Simulation summary

transition-state theory on HSE06-D3(BJ)//r²SCAN+rVV10 gives the reaction O-Co(C5H5)* + H2O → O-Co(OH)* + CpH (co-reactant's ligand exchange; following O-H* + CoCp2 → O-Co(C5H5)* + CpH; the grafted Co is bonded to one O and two OH of the surface) on hydroxylated (0001) surface of α-Al2O3 with a bridging OH density of 15.3 nm⁻² (slab model with a 1.37 nm² lateral cell) (remark: r2SCAN+rVV10 missed its lab check on barriers; a higher saddle may lie on the way; the products lie above the transition state; the reference surface isn't in its lowest form; the reference surface relaxed to a lower form; the surface rearranged as it relaxed) a common logarithm of the barrier-crossing frequency per free site, in s⁻¹, from the gas at 1 Torr and 100 °C of -5.4, a common logarithm of the barrier-crossing frequency per free site, in s⁻¹, from the gas at 1 Torr and 200 °C of -3.8, a common logarithm of the barrier-crossing frequency per free site, in s⁻¹, from the gas at 1 Torr and 300 °C of -2.8, a common logarithm of the barrier-crossing frequency per free site, in s⁻¹, from the gas at 1 Torr and 400 °C of -2.1, a log10(k/s⁻¹) from the adsorbed state at 100 °C of -2.9 and a log10(k/s⁻¹) from the adsorbed state at 200 °C of 0.3.
DFT (r2SCAN) predicts that the substitutional-interstitial Mn-B pair (Mn on the Cu site) in Cu (Fm-3m) (108-site cell, d_pair = 4.07 Å, 1 host neighbor in common, CN(B–Cu) = 6) has an atomic magnetic moment of manganese of 3.92 μB and an atomic magnetic moment of boron of 0.00 μB.
r²SCAN on HSE06 geometries predicts that a nearest-neighbor V_Al–Ge_Al pair in w-AlN (charge 0, spin 1, about C1 symmetry, nucleus: Al with 4 N at 1.87 to 1.89 Å, 1.87 Å from the atom with the most spin, the higher in isotropic coupling's size of 2 such) (remark: the isotropic part lacks core polarization) has a ²⁷Al Fermi contact coupling A_iso of -14.5 MHz and an axial part b of the aluminum-27 hyperfine interaction (A∥ = A_iso + 2b) of 0.41 MHz.
PBEsol ΔSCF on r²SCAN+rVV10 geometries predicts that a Si atom (bonded to 3 H and N, and to Ru of the surface) of intact adsorbed SiH3(NEt2) on Ru(0001) surface with a 1/4 ML p(2×2) oxygen adlayer in hcp hollow sites (adsorption density 0.99 nm⁻²) (remark: its lab check passed, but had no case like this; at best metastable, as a reacted form is lower) has a BE(Si 2p3/2) relative to the Fermi edge with single-line experimental calibration of 100.44 eV.
DFT (r2SCAN) gives vacancy-assisted Mg migration in TiB2 (P6/mmm) (substituting for Ti, as a complex with a vacant Ti site) (remark: not checked against measurements; activation energies built on it missed their lab check) an Em in the (001) plane of 5.65 eV, an Em (3D), upper bound of 8.66 eV and a highest saddle-point energy for solute jumps, relative to the most stable solute–vacancy pair of 2.76 eV.
harmonic transition-state theory on optB88-vdW//rev-vdW-DF2 predicts that the reaction Ni(tmeda)Cl2* → NiCl2* + tmeda* on Al/Ni-terminated NiAl(110) precovered with 6.1 Cl per nm² (1.64 nm² cell, tmeda: tetramethylethylenediamine) (remark: the same calculation in rev-vdW-DF2 missed its lab check on clean surfaces' barriers; the barrier may be too high, as the path starts above the reactants' lowest state; the search may have missed a lower arrangement of the layer; the path may rise further; only an estimate, as no saddle converged; may be too fast, as any rise to the separated fragments isn't counted) has a decadic logarithm of the forward rate coefficient in s⁻¹ at 200 °C of 4.4, a decadic logarithm of the forward rate coefficient in s⁻¹ at 300 °C of 5.8 and a decadic logarithm of the forward rate coefficient in s⁻¹ at 400 °C of 6.8.
LAK on r²SCAN geometries gives MgZnO2 (Pmc21) with 12.5% of the Zn sites occupied by Ga (2.6×10²¹ cm⁻³) (ordered alloy, neutral dopants in a periodic supercell, undoped r2SCAN lattice parameters, without SOC) (remark: the same calculation in HSE06 missed its lab check) an increase in the optical gap ΔEg,opt (undoped host, rigid bands, equal electron density) of 1.577 eV, an optical effective mass of the undoped host in the rigid-band approximation at the same electron concentration of 0.596 m₀ and an unscreened plasma energy of the undoped host in the rigid-band approximation at the same electron concentration of 2.47 eV.
DFT (r2SCAN) gives B on Ga's site next to interstitial N in wurtzite GaN (P63mc) (charge +3, Cs symmetry, local vibrational mode: the 12th highest of 13, in a phonon gap) a KE(defect N)/KE(mode) of 0.14, a fraction of the mode's kinetic energy on an N atom 1.32 Å from the defect N (larger fraction of 2 such atoms) of 0.13, a mode localization by kinetic energy fraction on the more weakly participating of 2 N neighbors 1.32 Å from the defect's N of 0.12, a fraction of the mode's kinetic energy on one N atom 1.45 Å from the defect B atom of 0.10, a fraction of the mode's kinetic energy on one N atom 1.46 Å from the defect B atom of 0.09 and a KE(defect B)/KE(mode) of 0.07.
hybrid DFT (HSE06) predicts that a nearest-neighbor Y_La–Al_La pair in hexagonal La2O3 (P-3m1) (charge +1, spin 1/2, about C1 symmetry, nucleus: Y with 7 O at 2.25 to 2.61 Å, part of the defect, 2.47 Å from the atom with the most spin) (remark: a lower, rearranged state exists; the isotropic part lacks core polarization) has a ⁸⁹Y hyperfine A-tensor eigenvalue of smallest magnitude of 6.66 MHz, an yttrium-89 principal hyperfine coupling of intermediate magnitude of 6.88 MHz and a largest-magnitude principal value of the ⁸⁹Y hyperfine tensor of 7.30 MHz.
HSE06 on r²SCAN geometries gives a Zn atom (neighbours O at 2.00, 2.03, 2.07 and 2.19 Å; H at 1.78 Å; nearest metal Ga at 2.87 Å; 1.78 Å from the defect) at an O vacancy holding one H (charge 0; as H on metal; the missing O was bonded to 1 Ga and 2 Zn; nearest metals Zn at 1.6 Å, Zn at 1.8 Å, Ga at 2.2 Å, Zn at 3.3 Å and Ga at 3.3 Å) in low-density a-InGaZnO4 (ρ = 5.53 g/cm³) (remark: a learned potential made the glass; this form is never the stable one in HSE06) a spin-up minus spin-down s-electron count in the atomic PAW sphere of 0.010 electrons, an on-site p spin magnetisation within the PAW radius of 0.009 electrons and a d spin density integrated over the atom's PAW sphere of 0.003 electrons.
r²SCAN on r²SCAN+rVV10 geometries gives a Zr atom (bonded to 4 N, and to 2 O of the surface) of intact adsorbed Zr(NEtMe)4 on bare monoclinic ZrO2(-111) (coverage 0.75 per nm²) a ground-state q_Bader(Zr) of 2.48 e, a Zr Bader charge (core-hole state, incl. hole charge) of 2.42 e and a Bader electrons gained by the adsorbate upon core-hole creation (overestimates the charge transfer) of 0.29.
DFT (r2SCAN) predicts that an O atom (bonded to 2 In and 1 Ga at 1.84 to 2.25 Å) in a-InGaO (In:Ga = 3:1) (sample 6, generated by quenching, no defect introduced) (remark: such values missed their lab check; a learned potential made the glass) has a nuclear quadrupole coupling constant C_Q of ¹⁷O of 4.39 MHz and an EFG asymmetry parameter η of 0.63.